DFT results

DFT-HSE06 run on La2CoAl8 in Cmmm finished: density of states N(E) averaged over approximately EF ± 0.4 eV = 0.273 states/eV per atom
rVV10 run on TiMo3S2Te6 in P3m1, neutral molybdenum on the tellurium site (site 4 of 6), 36-atom supercell finished: density of states N(E) averaged over approximately EF ± 0.4 eV = 0.516 states/eV per atom
DFT (LDA) run on Ni2Si in Pmmn finished: density of states N(E) averaged over approximately EF ± 0.4 eV = 0.447 states/eV per atom
DFT-HSE06 run on ZrTiAs2Te2 in Imm2, neutral As-on-Ti antisite, 30-atom cell finished: density of states N(E) averaged over approximately EF ± 0.4 eV = 0.241 states/eV per atom
DFT (LDA) run on La2Ni3Zn5 in P-4m2, neutral vacant nickel site (4-fold site), 30-atom supercell finished: density of states N(E) averaged over approximately EF ± 0.4 eV = 0.612 states/eV per atom
HSEsol run on Sc2ZrIr9 in P4/mmm, neutral iridium on the scandium site, 24-atom supercell finished: density of states N(E) averaged over approximately EF ± 0.4 eV = 0.520 states/eV per atom
DFT-HSE06 run on Ti3CuAl2 in P2/m, cobalt dopant on a copper site, site fraction 1/4 finished: density of states N(E) averaged over approximately EF ± 0.4 eV = 0.620 states/eV per atom
vdW-DF2 run on Rh2ZnIn5 in P4_2/m, neutral zinc on the indium site (2-fold site), 32-atom supercell finished: density of states N(E) averaged over approximately EF ± 0.4 eV = 0.337 states/eV per atom
DFT-r2SCAN run on LaPdCd in P31m, neutral Cd vacancy, 27-atom cell finished: density of states N(E) averaged over approximately EF ± 0.4 eV = 0.701 states/eV per atom
DFT-PBEsol run on Ti7NbN8 in R-3m, H substituting for N (site 2 of 4), 12.5% H finished: density of states N(E) averaged over approximately EF ± 0.4 eV = 0.381 states/eV per atom
vdW-DF-cx run on YAuBi2 in P4/mmm, neutral vacant bismuth site, 32-atom supercell finished: density of states N(E) averaged over approximately EF ± 0.4 eV = 0.457 states/eV per atom
HISS run on TiV2Sn in P4_2/mmc, neutral vacant titanium site, 32-atom supercell finished: density of states N(E) averaged over approximately EF ± 0.4 eV = 0.711 states/eV per atom
r²SCAN+rVV10 run on CuAuO2 in P6_3/mmc finished: density of states N(E) averaged over approximately EF ± 0.4 eV = 0.324 states/eV per atom, electron spin polarization in an energy window around EF = -13.96 %, highest spin magnetic moment among all atomic sites = 0.900 Bohr magnetons
DFT-r2SCAN run on SrMg9Pd3 in P-1, neutral vacant palladium site (next to 8 Mg and 2 Pd), 26-atom supercell finished: density of states N(E) averaged over approximately EF ± 0.4 eV = 0.451 states/eV per atom
DFT-r2SCAN run on Ti5Co3 in P6_3/mcm, neutral titanium on the cobalt site, 32-atom supercell finished: density of states N(E) averaged over approximately EF ± 0.4 eV = 1.023 states/eV per atom
r²SCAN+rVV10 run on Sc4CoPd2Zn in R-3m, neutral Co vacancy, 32-atom cell finished: density of states N(E) averaged over approximately EF ± 0.4 eV = 0.644 states/eV per atom
DFT-r2SCAN run on Ag3SF2 in C2/m, bromine dopant on a sulfur site, site fraction 1/5 finished: density of states N(E) averaged over approximately EF ± 0.4 eV = 0.276 states/eV per atom
r²SCAN+SOC run on Sc3ZrO in Pm-3m finished: density of states N(E) averaged over approximately EF ± 0.4 eV = 1.263 states/eV per atom
DFT-r2SCAN run on CaPdNi3B in P6/mmm, neutral calcium on the nickel site, 36-atom supercell finished: density of states N(E) averaged over approximately EF ± 0.4 eV = 0.426 states/eV per atom
vdW-DF2 run on Ti6RuCu5 in P4mm finished: density of states N(E) averaged over approximately EF ± 0.4 eV = 0.723 states/eV per atom
DFT-HSE06 run on Ti3Fe in Cmcm, neutral vacant titanium site (14-fold site), 24-atom supercell finished: density of states N(E) averaged over approximately EF ± 0.4 eV = 0.780 states/eV per atom
SOGGA11 run on moncheite (PtTe2), germanium dopant on a platinum site, site fraction 1/9 (remark: doubtful: it relaxed to a cell whose proportions differ from the given one's by over 8%) finished: density of states N(E) averaged over approximately EF ± 0.4 eV = 0.391 states/eV per atom
DFT-PBEsol run on Ti2AlC MAX phase in P63/mmc, Sn substituting for Al, 25% Sn finished: density of states N(E) averaged over approximately EF ± 0.4 eV = 0.391 states/eV per atom
DFT-PBEsol run on NbSi4C5 in P3m1, neutral Si vacancy (site 4 of 4), 70-atom cell finished: density of states N(E) averaged over approximately EF ± 0.4 eV = 0.301 states/eV per atom